First-principles data

BiZnO3 [No. 146]; r2SCAN meta-GGA; elastic stiffness C11: 213 GPa; elastic stiffness C12: 129 GPa; elastic stiffness C13: 83.2 GPa; elastic stiffness C33: 179 GPa; elastic stiffness C44: 32.4 GPa; elastic stiffness C14: 7.6 GPa
Na3B3O4(OH)4 [Cc]; r2SCAN meta-GGA; elastic stiffness C44: 19.5 GPa; elastic stiffness C55: 31.1 GPa; elastic stiffness C66: 20.9 GPa; elastic stiffness C15: 10.8 GPa; elastic stiffness C25: -5.9 GPa; elastic stiffness C35: -1.7 GPa
BaCaMgP2 [Cmc21]; r2SCAN+rVV10 and r2SCAN; elastic stiffness C44: 28.1 GPa; elastic stiffness C55: 36.5 GPa; elastic stiffness C66: 45.6 GPa
KCoPO4·H2O [No. 7]; r2SCAN+U and HSE06; elastic stiffness C46: 2.3 GPa
MgZnS2 [Cm]; r2SCAN meta-GGA; elastic stiffness C46: 8.9 GPa
GeO2N [No. 6]; r2SCAN+rVV10 and r2SCAN; elastic stiffness C11: 36.9 GPa; elastic stiffness C12: 4.0 GPa; elastic stiffness C13: 9.3 GPa; elastic stiffness C22: 237 GPa; elastic stiffness C23: 7.3 GPa; elastic stiffness C33: 16.5 GPa
Na2BaSi2O6 [No. 4]; r2SCAN meta-GGA; elastic stiffness C11: 90.9 GPa; elastic stiffness C12: 28.8 GPa; elastic stiffness C13: 46.3 GPa; elastic stiffness C22: 118 GPa; elastic stiffness C23: 50.7 GPa; elastic stiffness C33: 114 GPa
brownmillerite Ba2In2O5; r2SCAN meta-GGA; elastic stiffness C44: 41.1 GPa; elastic stiffness C55: 43.4 GPa; elastic stiffness C66: 47.2 GPa